Computed values

| Compound | Symmetry | Method | Remark | Result |
|---|---|---|---|---|
| Nb6Ni7 | R-3m | r²SCAN | the magnetic order is undecided | largest atomic moment 0.52 μB; magnetisation 0.00 T; size of the spin polarisation at Fermi level 0.00 %; lead of parallel spins over the best other order -2 meV per magnetic atom |
| CoNiSi | Pnma | r²SCAN | the magnetic order is undecided | largest atomic moment 1.20 μB; magnetisation 0.00 T; size of the spin polarisation at Fermi level 0.00 %; lead of parallel spins over the best other order -2 meV per magnetic atom |
| Fe3Co4Si | P4/mmm, tetragonal | r²SCAN | - | largest atomic moment 3.15 μB; magnetisation 2.03 T; size of the spin polarisation at Fermi level 13 %; lead of parallel spins over the best other order 193 meV per magnetic atom |
| Y17Zr6MoO36 | P1, triclinic | r²SCAN | the magnetic order is undecided | largest atomic moment 1.22 μB; magnetisation 0.00 T; lead of parallel spins over the best other order -1 meV per magnetic atom |